DFT results

When VHfTaSe6 (P3m1) (-1.5% biaxial strain in the (0001) plane) is calculated with PBE+D3(BJ), the net magnetization is 0.11 μ_B/atom.
When ZrTi3Si4 (Pm) (-0.75% biaxial strain in the (001) plane) is calculated with DFT-LDA, the density of states within about 0.2 eV of the Fermi energy is 0.308 states/eV per atom.
When Ba3CoO4F (I4/mcm, tetragonal) is calculated with PBE+U, the net magnetization is 0.00 μ_B/atom.
We ran DFT (PBE) on YCuZn (Imm2, orthorhombic) and found that its density of states within about 0.2 eV of the Fermi energy is 0.810 states/eV per atom.
We ran WC on ZrCo6Ge3Si3 (P-6m2, hexagonal) (uniaxially strained by +1.6% along [1-100]) and found that its density of states within about 0.4 eV of the Fermi energy is 0.686 states/eV per atom.
When an isolated sheet of BiSbSe3 is calculated with DFT (PBE), the a-axis lattice constant is 4.125 Å, the average nearest-neighbor distance ⟨d_NN⟩ is 2.883 Å and the vertical height h between the lowest and highest atoms is 6.973 Å.
When EuCdZnP2 (P3m1) (+3% biaxial strain in the (11-20) plane) is calculated with DFT (PBEsol), the largest atomic spin magnetic moment is 6.569 μ_B, the elastic strain energy is 13.90 meV per atom and the average in-plane stress (tensile positive) is 3.585 GPa.
When elemental silver is calculated with r2SCAN meta-GGA, the density of states within about 0.2 eV of the Fermi energy is 0.257 states/eV per atom, the avg. Fermi velocity v_F is 14.74 10⁵ m/s, the Hill-averaged shear modulus G_H is 29.60 GPa, the modulus of elasticity (Hill average) is 81.10 GPa, the elastic constant C11 is 124.8 GPa and the elastic constant C12 is 93.52 GPa. When it is measured, the shear modulus is 28 GPa (single crystal), the Young's modulus is 78 GPa (approximate), the C11 is 124 GPa (fcc, 298 K) and the C12 is 89.7 GPa (fcc, single crystal, 298 K).
When AlSb2BiTe5 (P3m1, trigonal) is calculated with rev-vdW-DF2, the calculated E_gap is 0.00 eV.
We ran rVV10 on Hf2ZrVSe8 (P-3m1, trigonal) and found that its a-axis lattice constant is 3.739 Å, its length of lattice vector c is 24.40 Å, its ρ is 6.357 g/cm^3 and its average nearest-neighbor distance ⟨d_NN⟩ is 2.671 Å.
When Rb2Pd3Se4 (Fddd, orthorhombic) (uniaxially strained by +1% along [010]) is calculated with DFT (PBEsol), the average volume per atom is 26.4 A^3/atom.
When Tl2ClBr (R-3m) is calculated with DFT (PBEsol), the static relative permittivity is 19.2.